[r2SCAN with HSE06 band edges] (H3O)LiSO4 (Pna21), Eu on Li's site (remark: further charges may be stable): (2+/1+) level relative to the valence band maximum = 2.40 eV, (2+/1+) level's depth below the conduction band minimum = 5.29 eV, (1+/0) level relative to the valence band maximum = 6.99 eV, (1+/0) level's depth below the conduction band minimum = 0.71 eV
[DFT-HSE06] tin(II) monofluorophosphate (SnPO₃F) (P2₁/c), Hᵢ: (1+/1−) level relative to the valence band maximum = 2.17 eV, (1+/1−) level's depth below the conduction band minimum = 2.29 eV